First-principles data

Hg5Te3 [P3m1] by DFT (r2SCAN) -> density 8.33 g/cm^3, cohesive energy per atom 1.24 eV per atom, density of states at the Fermi energy 0.11 per eV per atom
KVP [P4/nmm] by DFT (r2SCAN) -> density 2.38 g/cm^3, decomposition energy (negative if stable) 35 meV per atom, cohesive energy per atom 3.60 eV per atom, density of states at the Fermi energy 0.14 per eV per atom
BeB6As3 [R-3] by DFT (r2SCAN) -> density 4.05 g/cm^3, decomposition energy (negative if stable) 176 meV per atom, cohesive energy per atom 5.00 eV per atom
CeV2B6 [Immm], without spin polarization by DFT-PBE -> density 5.81 g/cm^3, cohesive energy per atom 6.56 eV per atom, density of states at the Fermi energy 0.76 per eV per atom
HgSe [Cmcm] by r2SCAN+D4 -> density 7.82 g/cm^3 [experiment: HgSe (sphalerite, F-43m): density 8.25 g/cm³]
KSbO3 [I4_132] by DFT (r2SCAN) -> density 4.65 g/cm^3, decomposition energy (negative if stable) 133 meV per atom, cohesive energy per atom 4.04 eV per atom
Ba2ZnIrO6 [Fm-3m] by DFT (r2SCAN) -> density 7.86 g/cm^3, decomposition energy (negative if stable) -23 meV per atom, cohesive energy per atom 4.98 eV per atom
VRu2Be [Fm-3m] by DFT (r2SCAN) -> density 8.98 g/cm^3, decomposition energy (negative if stable) 7 meV per atom, cohesive energy per atom 5.67 eV per atom, density of states at the Fermi energy 0.77 per eV per atom
Na4W5O16 [I4/mmm] by DFT (r2SCAN) -> density 7.01 g/cm^3, decomposition energy (negative if stable) 45 meV per atom, cohesive energy per atom 5.88 eV per atom, density of states at the Fermi energy 0.15 per eV per atom
Cs2NaBi [Cmcm] by DFT-PBE -> density 3.97 g/cm^3, decomposition energy (negative if stable) -13 meV per atom, cohesive energy per atom 1.64 eV per atom
YScSb [P4/nmm] by r2SCAN+rVV10 -> density 5.56 g/cm^3, decomposition energy (negative if stable) -52 meV per atom, cohesive energy per atom 4.81 eV per atom, density of states at the Fermi energy 0.63 per eV per atom
Os2VAl [Fm-3m] by DFT (r2SCAN) -> density 14.12 g/cm^3, cohesive energy per atom 6.70 eV per atom, density of states at the Fermi energy 0.165 per eV per atom
Ta7Co4B7Te2 [Cm] by r2SCAN+rVV10 -> density 11.60 g/cm^3, decomposition energy (negative if stable) 164 meV per atom, cohesive energy per atom 6.88 eV per atom, density of states at the Fermi energy 0.34 per eV per atom
NaLu(IO3)4 [P1] by DFT-PBE -> density 4.88 g/cm^3, decomposition energy (negative if stable) 28 meV per atom, cohesive energy per atom 3.56 eV per atom
CS3Cl4 [P-1] by r2SCAN+rVV10 -> density 1.87 g/cm^3, decomposition energy (negative if stable) 188 meV per atom, cohesive energy per atom 2.84 eV per atom
Tb2O2Se [P-3m1] by DFT-PBE -> density 7.99 g/cm^3, decomposition energy (negative if stable) -87 meV per atom
KSc2InTe4 [P2/m] by r2SCAN+rVV10 -> density 5.02 g/cm^3, decomposition energy (negative if stable) 9 meV per atom, cohesive energy per atom 3.97 eV per atom
IrBe [Pm-3m] by DFT (r2SCAN) -> density 15.48 g/cm^3, cohesive energy per atom 6.04 eV per atom, density of states at the Fermi energy 0.57 per eV per atom
CsFeSe2 [C2/m] by r2SCAN+rVV10 -> density 4.65 g/cm^3, decomposition energy (negative if stable) -66 meV per atom, cohesive energy per atom 3.75 eV per atom
BaCo2Ge2 [I4/mmm] by DFT (r2SCAN) -> density 6.79 g/cm^3, density of states at the Fermi energy 0.30 per eV per atom
CsN5 [Imm2], without spin polarization by r2SCAN+rVV10 -> density 2.89 g/cm^3, cohesive energy per atom 4.18 eV per atom
Ni(NH3)2Br2 [C2/m] by r2SCAN+rVV10 -> density 3.29 g/cm^3, decomposition energy (negative if stable) -21 meV per atom, cohesive energy per atom 3.42 eV per atom
Cs5Co2Fe2O9 [P1] by r2SCAN+rVV10 -> density 5.08 g/cm^3, decomposition energy (negative if stable) 34 meV per atom, cohesive energy per atom 4.36 eV per atom, density of states at the Fermi energy 0.34 per eV per atom
VCrIr6 [Fm-3m] by DFT-PBEsol -> density 19.23 g/cm^3, density of states at the Fermi energy 0.71 per eV per atom